Computed values

Within DFT-PBEsol, tellurium incorporated on the phosphorus sublattice (TeP) in a sheet of Cl<sub>2</sub>PRh (1 in every 9 substituted) (remark: doubtful: the cell isn't fully relaxed) is found to have a CBM depth below vacuum of 5.47 eV. Within HISS+SOC, a (100) slab of Br<sub>4</sub>Cs<sub>2</sub>Pb (C2/m, No. 12) (film thickness 12.5 Å) is found to have a CBM depth below vacuum of 2.59 eV. Within DFT (r2SCAN), the (110) surface of chalcopyrite AgInSe2 (I-42d) (10.7 Å film) is found to have a CBM depth below vacuum of 4.57 eV. Within hybrid DFT (HSE06), a (100) slab of Hg<sub>3</sub>Se<sub>4</sub>Sn (I-42m, No. 121) (film thickness 6.3 Å) is found to have a CBM depth below vacuum of 3.81 eV. Within r2SCAN+D3(BJ), a sheet of MgPSe3 (R-3) (2 layers) is found to have a CBM depth below vacuum of 3.78 eV. Within HISS, a neutral bromine vacancy (VBr) in a sheet of BrHSZr (supercell size: 48 atoms) (remark: doubtful) is found to have a CBM depth below vacuum of 5.32 eV. Within DFT (r2SCAN), a (100) slab of AlO<sub>8</sub>ScTa<sub>2</sub> (Cmmm, No. 65) (film thickness 9.7 Å) is found to have a CBM depth below vacuum of 5.88 eV. Within PBEsol+D3, a (010) slab of RbSnCl<sub>3</sub> (rubidium tin trichloride) (Amm2, No. 38) (film thickness 7.6 Å) (remark: doubtful: the cells may differ in a second way, such as a distortion that only some of them made, so their differences needn't come from the stated change) is found to have a CBM depth below vacuum of 2.92 eV. The (11-20) surface of MgCu2Se2 (R-3m) (11.7 Å film) was studied in DFT-PBEsol, where its CBM depth below vacuum equals 4.27 eV. Within HSE12s, a (11-20) slab of AuRbTe (P6<sub>3</sub>/mmc, No. 194) (film thickness 9.4 Å) is found to have a CBM depth below vacuum of 2.23 eV. The (100) surface of Sr2NiO3Cl (P4/nmm) (3.8 Å film) was studied in hybrid DFT (HSE06) (remark: doubtful), where its CBM depth below vacuum equals 5.21 eV. Within HISS, a (10-10) slab of beta-strontium cyanamide (film thickness 6.8 Å) is found to have a CBM depth below vacuum of 2.79 eV. A (001) slab of AsIrTe (P2<sub>1</sub>3, No. 198) (film thickness 6.2 Å) was studied in DFT-PBEsol, where its CBM depth below vacuum equals 4.52 eV. A neutral selenium-on-silicon antisite (SeSi) (next to 2 Se and 2 Si) in a sheet of SeSi<sub>2</sub> (supercell size: 24 atoms) was studied in DFT (r2SCAN) (remark: doubtful), where its CBM depth below vacuum equals 4.76 eV. The (11-20) surface of AlBAs2 (R3m) (3.7 Å film) was studied in optB88-vdW, where its CBM depth below vacuum equals 4.30 eV. Within r2SCAN+D3(BJ)-ATM, a (010) slab of O<sub>4</sub>TaTi (P2/c, No. 13) (film thickness 5.6 Å) is found to have a CBM depth below vacuum of 3.89 eV.